Calculated properties

Within HSEsol, Cs2Si2S5 (C2/c) is found to have an E_form of -1.15 eV/atom.
Within r2SCAN+rVV10, KPbP (P63mc) is found to have a computed band-gap energy of 0.77 eV.